When cubic Ni3AuIn4 in Im-3m is calculated with GGA-PBEsol, the Poisson's ratio (Hill average) is 0.379.

We ran PET-OMAD-S (machine-learned potential) on zinc-blende magnesium telluride and found that its Poisson's ratio (Hill average) is 0.397, its longitudinal speed of sound in a polycrystal is 3.726 km/s, its transverse speed of sound in a polycrystal is 1.542 km/s and its elastic Debye temperature is 161.3 K.

When cubic SrAlF6 in Fm-3m is calculated with DFT-LDA, the Poisson's ratio (Hill average) is 0.368.

When orthorhombic IrNiCu2 in Pmm2 is calculated with GGA-PBEsol, the Poisson's ratio (Hill average) is 0.340, the longitudinal speed of sound in a polycrystal is 5.008 km/s, the transverse speed of sound in a polycrystal is 2.464 km/s and the elastic Debye temperature is 360.6 K.